Calculated properties

compound; space group; system; functional; remark; result
orthorhombic Al6GaHf4Zn5; Fmmm; intermediate pair configuration; SOGGA; doubtful: the average over energy may be far from the value at the Fermi level itself, and can even change the other way; mean density of states in a window of roughly ±0.4 eV centred on E_F 0.278 states/eV per atom
triclinic C4GaV8; P-1; neutral vanadium monovacancy (v_V) (site 2 of 4), cell size N_atoms = 26; r²SCAN; -; mean density of states in a window of roughly ±0.4 eV centred on E_F 0.609 states/eV per atom
A15 Mo3Pt; Pm-3n; As substituting for Pt, 25% As; HSE; -; mean density of states in a window of roughly ±0.4 eV centred on E_F 0.627 states/eV per atom
monoclinic Co3Ni2Ru2; Cm; neutral Ni monovacancy (V_Ni) (next to 6 Co, 2 Ni and 4 Ru), cell size N_atoms = 28; GGA-PBEsol; -; "mean density of states in a window of roughly ±0.4 eV centred on E_F 1.482 states/eV per atom; electron spin polarization in an energy window around E_F -14.62 %; net magnetic moment of the simulation cell (spin only) 14.92 μB; largest local magnetic moment (spin contribution) 1.376 μB"